DFT results

Calculations on Ge2Si3C3Sn2 [R3m] (-1% biaxial strain in the (0001) plane) with PBEsol yield a strain energy per atom of 2.419 meV atom⁻¹ and an average in-plane stress (tensile positive) of -2.306 GPa.
With PBE+D4, we obtain for LiPF6 [R-3] (+2% biaxial strain in the (0001) plane) a strain energy per atom of 0.012 meV atom⁻¹ and an average in-plane stress (tensile positive) of 0.628 GPa.
Calculations on hexagonal diamond Si [P63/mmc] (+1.2% biaxial strain in the (0001) plane) with PBEsol yield a strain energy per atom of 3.894 meV atom⁻¹ and an average in-plane stress (tensile positive) of 2.606 GPa.
With PBE, we obtain for Si2N2O [Cmc21] (-1% biaxial strain in the (001) plane) a strain energy per atom of 2.020 meV atom⁻¹ and an average in-plane stress (tensile positive) of -2.687 GPa.
With PET-OMAD-S (machine-learned potential), we obtain for MgS2 [R-3m] (+1.5% shear strain between [0001] and [1-100]) a strain energy per atom of 0.357 meV atom⁻¹ and a τ_shear of 0.383 GPa.
With MACE-MPA-0 (machine-learned potential), we obtain for CoCaSi2O6 pyroxene (+2% uniaxial strain along [010], other dimensions held) a strain energy per atom of 2.152 meV atom⁻¹ and a σ_uniaxial (tensile > 0) of 2.941 GPa.
With PET-MAD-S 1.6 (machine-learned potential), we obtain for PbSn4Te5 [I4/mmm] (+1% uniaxial strain along [100]) a strain energy per atom of 0.378 meV atom⁻¹ and a σ_uniaxial (tensile > 0) of 0.361 GPa.
With PBEsol, we obtain for chalcopyrite-type NaPN2 (-2.4% biaxial strain in the (001) plane, other dimensions held) a strain energy per atom of 14.20 meV atom⁻¹ and an average in-plane stress (tensile positive) of -8.994 GPa.
Calculations on a 2D form of Ti4SeS7 (+1.5% uniaxial strain along a shortest lattice vector, other dimensions held) with MACE-MPA-0 (machine-learned potential) yield a strain energy per atom of 2.008 meV atom⁻¹ and a σ2D (uniaxial, tensile positive) of 1.234 N/m.
Calculations on CdMgTe2 [P-4m2] (+2.4% uniaxial strain along [001]) with SevenNet-l3i5 (machine-learned potential) yield a strain energy per atom of 1.267 meV atom⁻¹ and a σ_uniaxial (tensile > 0) of 0.493 GPa.
Calculations on Al2Mg3N4 [C2/c] (+3% biaxial strain in the (100) plane, other dimensions held) with PBE yield a strain energy per atom of 19.34 meV atom⁻¹ and an average in-plane stress (tensile positive) of 8.715 GPa.
With PW91, we obtain for CdLi2SiTe4 [I-4] (+6.75% shear strain between [100] and [001]) (remark: doubtful: it includes the strain energy of another functional's geometry) a strain energy per atom of 7.160 meV atom⁻¹.
With PET-OMAD-S (machine-learned potential), we obtain for SnInAg9Au [P4mm] (-2% uniaxial strain along [001]) a strain energy per atom of 1.328 meV atom⁻¹ and a σ_uniaxial (tensile > 0) of -1.196 GPa.
Calculations on MnTe [P6_3/mmc] (+2% uniaxial strain along [11-20], other dimensions held) with MACE-MPA-0 (machine-learned potential) (remark: not the ground state) yield a strain energy per atom of 1.993 meV atom⁻¹ and a σ_uniaxial (tensile > 0) of 1.323 GPa.
Calculations on SnGeTe2 [C2/m] (+1.5% biaxial strain in the (100) plane, other dimensions held) with PET-MAD-S 1.6 (machine-learned potential) yield a strain energy per atom of 3.067 meV atom⁻¹ and an average in-plane stress (tensile positive) of 1.058 GPa.
Calculations on BaTiO3 [C2221] (+1.5% uniaxial strain along [001], other dimensions held) with rigid-ion Morse (force field) (remark: doubtful) yield a strain energy per atom of 2.831 meV atom⁻¹ and a σ_uniaxial (tensile > 0) of 4.489 GPa.
With PBE, we obtain for GaInS3 [R3c] (+1.5% shear strain between [11-20] and [1-100]) a strain energy per atom of 0.333 meV atom⁻¹ and a τ_shear of 0.324 GPa.
With PBE, we obtain for ZnMgO2 [P-4m2] (+2.4% biaxial strain in the (100) plane) a strain energy per atom of 9.203 meV atom⁻¹ and an average in-plane stress (tensile positive) of 5.123 GPa.
Calculations on In2GaAlN4 [Cm] (+2.25% uniaxial strain along [100], other dimensions held) with PET-OMAD-S (machine-learned potential) yield a strain energy per atom of 5.233 meV atom⁻¹ and a σ_uniaxial (tensile > 0) of 5.620 GPa.
With PBEsol, we obtain for Tl3GeF7 [P4/mbm] (+1.6% biaxial strain in the (001) plane, other dimensions held) a strain energy per atom of 1.029 meV atom⁻¹ and an average in-plane stress (tensile positive) of 0.986 GPa.
Calculations on Pb5Ge3O8 [Cm] (-3% biaxial strain in the (010) plane) with rev-vdW-DF2 yield a strain energy per atom of 7.163 meV atom⁻¹ and an average in-plane stress (tensile positive) of -2.314 GPa.
With GFN1-xTB (tight binding), we obtain for alpha-Si3N4 [P31c] (+1.6% uniaxial strain along [0001]) a strain energy per atom of 2.490 meV atom⁻¹ and a σ_uniaxial (tensile > 0) of 4.359 GPa.
With PET-OMAD-S (machine-learned potential), we obtain for AuBe5-type Cu5Lu (-1% biaxial strain in the (001) plane) a strain energy per atom of 1.542 meV atom⁻¹ and an average in-plane stress (tensile positive) of -1.842 GPa.
With PET-MAD-S 1.6 (machine-learned potential), we obtain for WVN2 [Imm2] (-3% uniaxial strain along [100], other dimensions held) a strain energy per atom of 15.49 meV atom⁻¹ and a σ_uniaxial (tensile > 0) of -18.30 GPa.
Calculations on SnGe3 [P3m1] (-2.4% uniaxial strain along [0001]) with PBEsol yield a strain energy per atom of 5.642 meV atom⁻¹ and a σ_uniaxial (tensile > 0) of -2.882 GPa.
Calculations on Ni2Co3Si10 [C2/m] (+0.75% shear strain between [010] and [001]) with PET-OMat-S (machine-learned potential) yield a strain energy per atom of 0.107 meV atom⁻¹ and a τ_shear of 0.366 GPa.
With Stillinger-Weber (force field), we obtain for Hg2SSe [P3m1] (+2% uniaxial strain along [0001], other dimensions held) a strain energy per atom of 3.052 meV atom⁻¹ and a σ_uniaxial (tensile > 0) of 1.825 GPa.
Calculations on SnSi4Ge5 [Cm] (-0.75% uniaxial strain along [010]) with GFN1-xTB (tight binding) yield a strain energy per atom of 0.429 meV atom⁻¹ and a σ_uniaxial (tensile > 0) of -0.752 GPa.
Calculations on W3Ta4ZrC8 [R3m] (-0.8% biaxial strain in the (0001) plane) with PET-MAD-S 1.6 (machine-learned potential) yield a strain energy per atom of 2.049 meV atom⁻¹ and an average in-plane stress (tensile positive) of -3.651 GPa.
Calculations on GeSi3O8 [C2] (-1.6% biaxial strain in the (001) plane) with PBEsol yield a strain energy per atom of 1.829 meV atom⁻¹ and an average in-plane stress (tensile positive) of -0.830 GPa.
Calculations on CsSnBr2I [Amm2] (+2% uniaxial strain along [001], other dimensions held) with PET-MAD-S 1.6 (machine-learned potential) yield a strain energy per atom of 1.464 meV atom⁻¹ and a σ_uniaxial (tensile > 0) of 0.470 GPa.
With MACE-MPA-0 (machine-learned potential), we obtain for Cu2GaAlO4 [P-3m1] (+3% biaxial strain in the (0001) plane) a strain energy per atom of 15.91 meV atom⁻¹ and an average in-plane stress (tensile positive) of 7.396 GPa.